DFT results

HSE06 run on alpha-OsP4 [P21/c], neutral Li interstitial, 30-atom cell, P-rich (remark: doubtful: it includes the strain energy of another functional's geometry) finished: defect formation energy = 1.43 eV
optB86b-vdW run on CdSn3O4 [P21/m], v_O[0] center (site 4 of 4), 32-site supercell, all Δμ = 0 relative to the elemental phases (remark: doubtful: it includes the strain energy of another functional's geometry) finished: defect formation energy = 3.99 eV
r2SCAN run on Mo2IrRh [Pmm2], v_Mo[0] center (site 2 of 2), 32-site supercell, all Δμ = 0 relative to the elemental phases finished: defect formation energy = 2.98 eV
PBEsol run on SrLaTi2O6 [Pmn21], neutral Sr-on-La antisite, 40-atom cell, from the pure elements finished: defect formation energy = 0.30 eV